Formula; Symmetry; System; Functional; Remark; Calculated E_gap [eV]
CO2; Pbcn; 1.5 GPa; DFT-LDA; -; 7.24
VNi8; I4/mmm; -; MVS; doubtful; 0.00
RuBi2; C2/m; -; GGA-PBEsol; -; 0.00
TiNb3S4Se4; P3m1; at 1.5 GPa; HISS; -; 0.00
LaSc2Si4; Immm; -1% (001) biaxial strain; vdW-DF-C09; -; 0.00
Ge2Bi2S2Te3; R3m; -0.8% (0001) biaxial strain; HSE; -; 0.71
Y2Hf3N4; P-3m1; -; HSEsol; -; 0.00
In6AlSb7; R3; -; vdW-DF3-opt1; -; 0.00
CsAg2P; I41/amd; -; ωB97X; -; 5.33
C48H20Cl4; P-1; -; LC-ωPBE; -; 6.65
VSeSN3Cl2; P-1; -; LAK; -; 0.92
Fe3Si2; R-3m; -; OFR2; -; 0.00
Sc4Bi2PSe; P4/mmm; -; LDA (VWN); -; 0.00
V5CuOs4; P4/mmm; on the lattice of V5CuFe4; vdW-DF; -; 0.00
Ga5Sb3N7As; P3m1; on the lattice of Ga5Al3N7As; HSE; -; 0.00
Ca2MgZnN; P4/mmm; -; HSE; -; 0.00
Ti4GeN2; Cmcm; +3% [100] uniaxial strain; mBEEF; -; 0.00
Ca2LaInCu2Se6; Pm; -; HSE; -; 1.16
Mn6O; P-31m; -; SCAN; -; 0.00
Ti2TaC; P63/mmc; -; HSE; -; 0.00
Hf3C2Sb; P63/mmc; -; HSE; -; 0.00
Pd7Ag4; C2/m; -; r²SCAN; -; 0.00
SrFe2O6; P-31m; -; r²SCAN; not the ground state; 0.96
MgScNO; Pbcm; 3 GPa; DD-r2SCANH; -; 3.32
Y3ScO6; R-3; -; revTPSS; -; 4.64
CsRbNiH4; I-4m2; in the unit cell of CsRbPdH4; GGA-PBEsol; -; 1.16
BiSeO; I4/mmm; -; revM06; -; 2.56
PdIn2Br4Cl2; I4/mmm; -1.5% [001] uniaxial strain; PBEsol+DMFT; -; 0.00
KLiTlP; R3m; -; HSE; -; 1.33
K2AgMnBr6; C2/m; spins antiparallel between neighbouring (110) planes; HSE; -; 0.64
shandite-type Rh3Pb2S2; -; -; GGA-PBEsol; -; 0.00
CaTiF6; Fm-3m; in the unit cell of CaWF6; HSE; -; 6.84